First-principles data

thermal Ir ALD (precursor: Ir(COD)Cp, reactant: HCOOH, substrate: Ir(111)), doses: 10 Pa for 2 s then 100 Pa for 10 s, with 5 s purges, cod: 1,5-cyclooctadiene by a mean-field microkinetic model on optB88-vdW//rev-vdW-DF2 (worse than guessing on published processes) (remark: this model missed its lab check; the model has no sink for the precursor's carbon, so any that stays limits growth; no growth of Ir, with solid C favoured; that may be false, as this functional puts deposition too far uphill) -> net Ir growth per cycle (100 °C) 0.00 atoms/nm², net Ir growth per cycle (200 °C) 0.00 atoms/nm², net Ir growth per cycle (300 °C) 0.00 atoms/nm², net Ir growth per cycle (400 °C) 0.00 atoms/nm²
thermal ALD of IrSi on Si-terminated IrSi(011) (axes b < a < c) from Ir(acac)3, then Si3H8, doses: 10 Pa for 2 s then 100 Pa for 10 s, with 5 s purges, acac: acetylacetonate by a mean-field microkinetic model on optB88-vdW//rev-vdW-DF2 (worse than guessing on published processes) (remark: this model missed its lab check; growth from the precursor alone may be false; the model has no sink for the precursor's carbon, so any that stays limits growth; no growth of IrSi, with solid SiO2 favoured; that may be false, as this functional puts deposition too far uphill) -> net Ir growth per cycle (300 °C) 0.083 atoms/nm², net Si growth per cycle (300 °C) 0.14 atoms/nm²